1. isolated slab with 8 metal-atom layers built from bulk P21/c ZrO2 in the (011) orientation, HCl coverage of 3 per 38 Å² on each side: r²SCAN+rVV10 (remark: not checked against measurements; sensitive to the arrangement of H; the k-mesh can miss a band edge) mean IE of the two faces 7.26 eV, mean electron affinity of the two faces 3.76 eV, computed bandgap energy (counting any surface states) 3.50 eV